{"formula": "amorphous multicomponent oxide with In, Ga and Zn cations in a mole ratio of 2:1:3", "case": "O atom (bonded to 1 In, 1 Ga and 1 Zn; 3.03 Å from the defect) at an O vacancy (charge +2; the missing O was bonded to 1 In, 1 Ga and 2 Zn; nearest metals Zn at 2.2 Å, Ga at 2.3 Å, Zn at 2.4 Å, In at 2.6 Å and Zn at 3.4 Å)", "xc": "DFT (r2SCAN)", "remark": "not checked against measurements; a learned potential made the glass; without the cell's charged background, about 0.2 eV higher per unit of positive charge; with the core hole its sign may differ", "initial-state O 1s binding-energy shift (relative to its element's mean in the defect-free film) [eV]": 0.27, "initial-state O 1s binding-energy shift (relative to the same atom without the defect) [eV]": 0.54}
{"formula": "amorphous multicomponent oxide with In, Ga and Zn cations in a mole ratio of 1:3:2", "case": "O atom (bonded to 1 In, 1 Ga and 1 Zn; 2.96 Å from the defect) at an O vacancy (charge 0; the missing O was bonded to 1 In and 2 Zn; nearest metals Zn at 1.8 Å, In at 1.8 Å, Zn at 1.8 Å, In at 3.4 Å and In at 3.4 Å)", "xc": "DFT (r2SCAN)", "remark": "not checked against measurements; a learned potential made the glass; with the core hole its sign may differ", "initial-state O 1s binding-energy shift (relative to its element's mean in the defect-free film) [eV]": -0.21, "initial-state O 1s binding-energy shift (relative to the same atom without the defect) [eV]": 0.11}
{"formula": "amorphous multicomponent oxide with In, Ga and Zn cations in a mole ratio of 3:2:1", "case": "O atom (bonded to 1 In, 1 Ga and 1 Zn; 2.78 Å from the defect) at an O vacancy holding one H (charge +1; as H on metal; the missing O was bonded to 1 In, 2 Ga and 1 Zn; nearest metals Ga at 1.8 Å, In at 2.0 Å, Ga at 2.6 Å, Zn at 3.1 Å and Ga at 3.2 Å)", "xc": "DFT (r2SCAN)", "remark": "not checked against measurements; a learned potential made the glass; without the cell's charged background, about 0.2 eV higher per unit of positive charge; with the core hole its sign may differ", "initial-state O 1s binding-energy shift (relative to its element's mean in the defect-free film) [eV]": 0.05, "initial-state O 1s binding-energy shift (relative to the same atom without the defect) [eV]": 0.23}
{"formula": "amorphous In-Zn oxide (In:Zn = 1:5)", "case": "O atom (bonded to 5 Zn; to 4 Zn without the defect; 3.59 Å from the defect) at interstitial H (charge +1; as a hydroxyl; nearest metals Zn at 2.4 Å, Zn at 2.4 Å, Zn at 2.5 Å, Zn at 2.8 Å and Zn at 2.8 Å)", "xc": "DFT (r2SCAN)", "remark": "not checked against measurements; a learned potential made the glass; without the cell's charged background, about 0.2 eV higher per unit of positive charge; with the core hole its sign may differ", "initial-state O 1s binding-energy shift (relative to its element's mean in the defect-free film) [eV]": 0.18, "initial-state O 1s binding-energy shift (relative to the same atom without the defect) [eV]": -0.11}
{"formula": "am-Ga2O3", "case": "O atom (bonded to 3 Ga; 3.61 Å from the defect) at an O vacancy holding one H (charge +1; as H on metal; the missing O was bonded to 3 Ga; nearest metals Ga at 1.8 Å, Ga at 2.2 Å, Ga at 2.3 Å, Ga at 3.1 Å and Ga at 3.6 Å)", "xc": "DFT (r2SCAN)", "remark": "not checked against measurements; a learned potential made the glass; without the cell's charged background, about 0.2 eV higher per unit of positive charge; with the core hole its sign may differ", "initial-state O 1s binding-energy shift (relative to its element's mean in the defect-free film) [eV]": -0.46, "initial-state O 1s binding-energy shift (relative to the same atom without the defect) [eV]": -0.09}
{"formula": "amorphous multicomponent oxide with In, Ga and Zn cations in a mole ratio of 1:1:4", "case": "O atom (bonded to 1 Ga and 3 Zn; 2.96 Å from the defect) at an O vacancy holding one H (charge +1; as H on metal; the missing O was bonded to 2 Ga and 2 Zn; nearest metals Ga at 1.8 Å, Ga at 1.9 Å, Zn at 2.5 Å, Zn at 2.7 Å and Zn at 3.3 Å)", "xc": "DFT (r2SCAN)", "remark": "not checked against measurements; a learned potential made the glass; includes a lasting rearrangement of the glass; without the cell's charged background, about 0.2 eV higher per unit of positive charge; with the core hole its sign may differ", "initial-state O 1s binding-energy shift (relative to its element's mean in the defect-free film) [eV]": 0.51, "initial-state O 1s binding-energy shift (relative to the same atom without the defect) [eV]": 0.03}
{"formula": "amorphous In-Ga-Zn oxide (In:Ga:Zn = 4:1:1)", "case": "O atom (bonded to 3 In and 1 Zn; 3.40 Å from the defect) at an O vacancy with one H 3.5 Å away (charge -1; as H on metal; the missing O was bonded to 2 In and 1 Ga; the metals nearest to the vacant site are In at 1.7 Å, In at 1.8 Å, In at 2.1 Å, In at 3.0 Å and In at 3.6 Å)", "xc": "DFT (r2SCAN)", "remark": "not checked against measurements; a learned potential made the glass; it may ionize in a larger cell; metals trap two of the electrons, and in HSE06 such forms are almost never as stable as charge +1; without the cell's charged background, about 0.2 eV higher per unit of positive charge; with the core hole its sign may differ", "initial-state O 1s binding-energy shift (relative to its element's mean in the defect-free film) [eV]": 0.16, "initial-state O 1s binding-energy shift (relative to the same atom without the defect) [eV]": -0.08}
{"formula": "In-Zn-O in the amorphous phase (In:Zn at. ratio 2:1)", "case": "O atom (bonded to 2 In and 1 Zn; 3.75 Å from the defect) at interstitial H (charge -1; as a hydroxyl; nearest metals Zn at 2.4 Å, Zn at 2.7 Å, Zn at 2.7 Å, In at 2.8 Å and In at 2.9 Å)", "xc": "DFT (r2SCAN)", "remark": "not checked against measurements; a learned potential made the glass; it may ionize in a larger cell; metals trap two of the electrons, and in HSE06 such forms are almost never as stable as charge +1; includes a lasting rearrangement of the glass; without the cell's charged background, about 0.2 eV higher per unit of positive charge; with the core hole its sign may differ", "initial-state O 1s binding-energy shift (relative to its element's mean in the defect-free film) [eV]": -0.33, "initial-state O 1s binding-energy shift (relative to the same atom without the defect) [eV]": -0.36}
{"formula": "amorphous multicomponent oxide with In, Ga and Zn cations in a mole ratio of 1:4:1", "case": "O atom (bonded to 3 Ga; 1.79 Å from the defect) at an O vacancy (charge 0; the missing O was bonded to 3 Ga; nearest metals Ga at 1.4 Å, Ga at 1.7 Å, Ga at 2.0 Å, Ga at 3.3 Å and Ga at 3.7 Å)", "xc": "DFT (r2SCAN)", "remark": "not checked against measurements; a learned potential made the glass; includes a lasting rearrangement of the glass; with the core hole its sign may differ", "initial-state O 1s binding-energy shift (relative to its element's mean in the defect-free film) [eV]": 0.27, "initial-state O 1s binding-energy shift (relative to the same atom without the defect) [eV]": 0.51}
{"formula": "amorphous In-Ga oxide (In:Ga = 1:1)", "case": "O atom (bonded to 3 In and 1 Ga; to 2 In and 1 Ga without the defect; 3.33 Å from the defect) at an O vacancy holding one H (charge -1; as H on metal; the missing O was bonded to 2 In and 1 Ga; nearest metals Ga at 1.5 Å, In at 1.8 Å, In at 2.3 Å, Ga at 3.0 Å and Ga at 3.3 Å)", "xc": "DFT (r2SCAN)", "remark": "not checked against measurements; a learned potential made the glass; it may ionize in a larger cell; metals trap two of the electrons, and in HSE06 such forms are almost never as stable as charge +1; without the cell's charged background, about 0.2 eV higher per unit of positive charge; with the core hole its sign may differ", "initial-state O 1s binding-energy shift (relative to its element's mean in the defect-free film) [eV]": 0.27, "initial-state O 1s binding-energy shift (relative to the same atom without the defect) [eV]": 0.26}
{"formula": "In-Zn-O in the amorphous phase (In:Zn at. ratio 1:2)", "case": "O atom (bonded to 2 In and 1 Zn; 3.94 Å from the defect) at an O vacancy (charge +2; the missing O was bonded to 2 In and 2 Zn; nearest metals Zn at 2.2 Å, In at 2.5 Å, In at 2.6 Å, Zn at 2.7 Å and Zn at 3.1 Å)", "xc": "DFT (r2SCAN)", "remark": "not checked against measurements; a learned potential made the glass; without the cell's charged background, about 0.2 eV higher per unit of positive charge; with the core hole its sign may differ", "initial-state O 1s binding-energy shift (relative to its element's mean in the defect-free film) [eV]": 0.44, "initial-state O 1s binding-energy shift (relative to the same atom without the defect) [eV]": 0.10}
{"formula": "In-Ga-O in the amorphous phase (In:Ga at. ratio 2:1)", "case": "O atom (bonded to 2 In and 1 Ga; to 3 In and 1 Ga without the defect; 2.29 Å from the defect) at an O vacancy (charge +2; the missing O was bonded to 2 In and 1 Ga; nearest metals Ga at 2.0 Å, In at 2.2 Å, In at 2.6 Å, In at 3.0 Å and Ga at 3.4 Å)", "xc": "DFT (r2SCAN)", "remark": "not checked against measurements; a learned potential made the glass; without the cell's charged background, about 0.2 eV higher per unit of positive charge; with the core hole its sign may differ", "initial-state O 1s binding-energy shift (relative to its element's mean in the defect-free film) [eV]": -0.23, "initial-state O 1s binding-energy shift (relative to the same atom without the defect) [eV]": 0.12}
{"formula": "Ga-Zn-O in the amorphous phase (Ga:Zn at. ratio 1:5)", "case": "O atom (bonded to 1 Ga and 3 Zn; 2.77 Å from the defect) at interstitial H (charge +1; as a hydroxyl; nearest metals Zn at 2.3 Å, Zn at 2.3 Å, Zn at 2.4 Å, Zn at 2.6 Å and Zn at 2.9 Å)", "xc": "DFT (r2SCAN)", "remark": "not checked against measurements; a learned potential made the glass; without the cell's charged background, about 0.2 eV higher per unit of positive charge; with the core hole its sign may differ", "initial-state O 1s binding-energy shift (relative to its element's mean in the defect-free film) [eV]": -0.01, "initial-state O 1s binding-energy shift (relative to the same atom without the defect) [eV]": 0.12}
{"formula": "In-Zn-O in the amorphous phase (In:Zn at. ratio 5:1)", "case": "O atom (bonded to 4 In; 3.00 Å from the defect) at an O vacancy (charge 0; the missing O was bonded to 2 In and 1 Zn; nearest metals In at 1.2 Å, In at 2.1 Å, Zn at 2.2 Å, Zn at 3.1 Å and In at 3.4 Å)", "xc": "DFT (r2SCAN)", "remark": "not checked against measurements; a learned potential made the glass; with the core hole its sign may differ", "initial-state O 1s binding-energy shift (relative to its element's mean in the defect-free film) [eV]": 0.14, "initial-state O 1s binding-energy shift (relative to the same atom without the defect) [eV]": 0.13}
{"formula": "amorphous In-Ga oxide (In:Ga = 1:2)", "case": "O atom (bonded to 3 Ga; 2.96 Å from the defect) at interstitial H (charge -1; as a hydroxyl; nearest metals Ga at 2.4 Å, In at 2.8 Å, Ga at 2.9 Å, Ga at 3.1 Å and Ga at 3.4 Å)", "xc": "DFT (r2SCAN)", "remark": "not checked against measurements; a learned potential made the glass; metals trap two of the electrons, and in HSE06 such forms are almost never as stable as charge +1; without the cell's charged background, about 0.2 eV higher per unit of positive charge; with the core hole its sign may differ", "initial-state O 1s binding-energy shift (relative to its element's mean in the defect-free film) [eV]": -0.11, "initial-state O 1s binding-energy shift (relative to the same atom without the defect) [eV]": 0.15}
{"formula": "Ga-Zn-O in the amorphous phase (Ga:Zn at. ratio 1:2)", "case": "O atom (bonded to 1 Ga and 2 Zn; 3.60 Å from the defect) at an O vacancy holding one H (charge +1; as H on metal; the missing O was bonded to 1 Ga and 3 Zn; nearest metals Ga at 1.9 Å, Zn at 2.0 Å, Zn at 2.5 Å, Zn at 2.6 Å and Zn at 3.5 Å)", "xc": "DFT (r2SCAN)", "remark": "not checked against measurements; a learned potential made the glass; without the cell's charged background, about 0.2 eV higher per unit of positive charge; with the core hole its sign may differ", "initial-state O 1s binding-energy shift (relative to its element's mean in the defect-free film) [eV]": -0.79, "initial-state O 1s binding-energy shift (relative to the same atom without the defect) [eV]": 0.01}
{"formula": "In-Zn-O in the amorphous phase (In:Zn at. ratio 1:1)", "case": "O atom (bonded to 1 In and 3 Zn; 3.91 Å from the defect) at an O vacancy holding two H (charge +2; as one H on metal and a hydroxyl; the missing O was bonded to 3 In and 1 Zn; nearest metals Zn at 1.8 Å, In at 2.2 Å, In at 2.3 Å, In at 2.8 Å and In at 3.0 Å)", "xc": "DFT (r2SCAN)", "remark": "not checked against measurements; a learned potential made the glass; without the cell's charged background, about 0.2 eV higher per unit of positive charge; with the core hole its sign may differ", "initial-state O 1s binding-energy shift (relative to its element's mean in the defect-free film) [eV]": 0.15, "initial-state O 1s binding-energy shift (relative to the same atom without the defect) [eV]": 0.05}
{"formula": "amorphous multicomponent oxide with In, Ga and Zn cations in a mole ratio of 10:1:1", "case": "O atom (bonded to 3 In; to 3 In and 1 Ga without the defect; 2.04 Å from the defect) at an O vacancy (charge +2; the missing O was bonded to 2 In and 2 Zn; nearest metals Zn at 2.2 Å, In at 2.3 Å, In at 2.5 Å, Zn at 2.5 Å and In at 3.4 Å)", "xc": "DFT (r2SCAN)", "remark": "not checked against measurements; a learned potential made the glass; without the cell's charged background, about 0.2 eV higher per unit of positive charge; with the core hole its sign may differ", "initial-state O 1s binding-energy shift (relative to its element's mean in the defect-free film) [eV]": 0.21, "initial-state O 1s binding-energy shift (relative to the same atom without the defect) [eV]": -0.01}
{"formula": "amorphous In-Ga-Zn oxide (In:Ga:Zn = 1:1:2)", "case": "O atom (bonded to 1 In and 2 Zn; 2.48 Å from the defect) at an O vacancy (charge +2; the missing O was bonded to 2 In and 2 Zn; nearest metals Zn at 2.3 Å, In at 2.3 Å, In at 2.4 Å, Zn at 2.9 Å and Zn at 3.2 Å)", "xc": "DFT (r2SCAN)", "remark": "not checked against measurements; a learned potential made the glass; includes a lasting rearrangement of the glass; without the cell's charged background, about 0.2 eV higher per unit of positive charge; with the core hole its sign may differ", "initial-state O 1s binding-energy shift (relative to its element's mean in the defect-free film) [eV]": -0.16, "initial-state O 1s binding-energy shift (relative to the same atom without the defect) [eV]": 0.39}
{"formula": "amorphous InGaZnO4 (cooled at 3 K/ps)", "case": "O atom (bonded to 1 In, 1 Ga and 1 Zn; 2.87 Å from the defect) at an O vacancy holding one H (charge -1; as H on metal; the missing O was bonded to 2 In and 1 Zn; nearest metals In at 1.8 Å, In at 1.9 Å, Zn at 2.2 Å, Ga at 3.3 Å and Zn at 3.5 Å)", "xc": "DFT (r2SCAN)", "remark": "not checked against measurements; a learned potential made the glass; it may ionize in a larger cell; metals trap two of the electrons, and in HSE06 such forms are almost never as stable as charge +1; without the cell's charged background, about 0.2 eV higher per unit of positive charge; with the core hole its sign may differ", "initial-state O 1s binding-energy shift (relative to its element's mean in the defect-free film) [eV]": -0.39, "initial-state O 1s binding-energy shift (relative to the same atom without the defect) [eV]": 0.14}
{"formula": "am-In2O3", "case": "O atom (bonded to 3 In; 3.42 Å from the defect) at interstitial H (charge +1; as a hydroxyl; nearest metals In at 2.6 Å, In at 2.7 Å, In at 2.8 Å, In at 2.9 Å and In at 2.9 Å)", "xc": "DFT (r2SCAN)", "remark": "not checked against measurements; a learned potential made the glass; without the cell's charged background, about 0.2 eV higher per unit of positive charge; with the core hole its sign may differ", "initial-state O 1s binding-energy shift (relative to its element's mean in the defect-free film) [eV]": 0.05, "initial-state O 1s binding-energy shift (relative to the same atom without the defect) [eV]": 0.25}
{"formula": "amorphous multicomponent oxide with In, Ga and Zn cations in a mole ratio of 2:3:1", "case": "O atom (bonded to 1 In, 1 Ga and 2 Zn; 2.94 Å from the defect) at an O vacancy holding one H (charge -1; as H on metal; the missing O was bonded to 1 In, 2 Ga and 1 Zn; nearest metals In at 1.6 Å, Ga at 2.0 Å, Ga at 2.1 Å, Zn at 2.7 Å and Ga at 3.5 Å)", "xc": "DFT (r2SCAN)", "remark": "not checked against measurements; a learned potential made the glass; it may ionize in a larger cell; metals trap two of the electrons, and in HSE06 such forms are almost never as stable as charge +1; without the cell's charged background, about 0.2 eV higher per unit of positive charge; with the core hole its sign may differ", "initial-state O 1s binding-energy shift (relative to its element's mean in the defect-free film) [eV]": -0.23, "initial-state O 1s binding-energy shift (relative to the same atom without the defect) [eV]": -0.10}
{"formula": "amorphous multicomponent oxide with In, Ga and Zn cations in a mole ratio of 1:3:6", "case": "O atom (bonded to 1 In and 2 Ga; 3.85 Å from the defect) at an O vacancy (charge +2; the missing O was bonded to 1 Ga and 3 Zn; nearest metals Zn at 2.2 Å, Ga at 2.3 Å, Zn at 2.5 Å, Zn at 2.6 Å and Ga at 3.1 Å)", "xc": "DFT (r2SCAN)", "remark": "not checked against measurements; a learned potential made the glass; includes a lasting rearrangement of the glass; without the cell's charged background, about 0.2 eV higher per unit of positive charge; with the core hole its sign may differ", "initial-state O 1s binding-energy shift (relative to its element's mean in the defect-free film) [eV]": 0.42, "initial-state O 1s binding-energy shift (relative to the same atom without the defect) [eV]": 0.21}
{"formula": "amorphous multicomponent oxide with In, Ga and Zn cations in a mole ratio of 1:2:1", "case": "O atom (bonded to 1 In and 2 Ga; 3.12 Å from the defect) at an O vacancy holding one H (charge -1; as H on metal; the missing O was bonded to 1 In, 1 Ga and 1 Zn; nearest metals In at 1.6 Å, Zn at 1.9 Å, Ga at 2.1 Å, Ga at 3.1 Å and Ga at 3.3 Å)", "xc": "DFT (r2SCAN)", "remark": "not checked against measurements; a learned potential made the glass; it may ionize in a larger cell; metals trap two of the electrons, and in HSE06 such forms are almost never as stable as charge +1; includes a lasting rearrangement of the glass; without the cell's charged background, about 0.2 eV higher per unit of positive charge; with the core hole its sign may differ", "initial-state O 1s binding-energy shift (relative to its element's mean in the defect-free film) [eV]": -0.08, "initial-state O 1s binding-energy shift (relative to the same atom without the defect) [eV]": 0.08}